DFT results

Q: What does r2SCAN + T-matrix and Boltzmann transport give for a Mo dopant on a C site (Mo(C)) in 4H-SiC (P63mc, no. 186) (4H phase, hexagonal carbon site, charge state 0, Mo displaced on relaxation as in a vacancy-interstitial pair, defect density 1e20 cm^-3) (remark: this method missed its lab check)?
A: The mean phonon-defect scattering rate at 2 THz (mass perturbation only) is 0.78 ns⁻¹, the mean phonon-defect scattering rate at 3 THz (mass perturbation only) is 5.5 ns⁻¹, the mean phonon-defect scattering rate at 4 THz (mass perturbation only) is 31 ns⁻¹, the mean phonon-defect scattering rate at 6 THz (mass perturbation only) is 360 ns⁻¹, the mean phonon-defect scattering rate at 8 THz (mass perturbation only) is 93 ns⁻¹ and the mean phonon-defect scattering rate at 12 THz (mass perturbation only) is 71 ns⁻¹.